{"compound": "additional H atom in a-Ru37Ta37N26", "system": "zero-point energy omitted, average of the model structures", "method": "DFT (r2SCAN)", "remark": "not checked against measurements; a learned potential made the glass", "solution energy E_sol at the lowest-energy site (per atom, referenced to H2 gas) [eV]": -0.32}
{"compound": "an extra O atom in amorphous Ni50Ta50", "system": "in one cell, at the most stable site, with nearby atoms Ta 2.06, Ta 2.10, Ta 2.18, Ta 2.20, Ta 2.31 Å away, without zero-point energy", "method": "PBEsol on rescaled r2SCAN geometries", "remark": "not checked against measurements; the glass itself settled at a site, which makes this unsure; a most stable site has a host atom moved to another place, and a lower one may have been missed; a learned potential made the glass", "solution energy E_sol at the lowest-energy site (per atom, referenced to triplet O2 gas) [eV]": -4.13}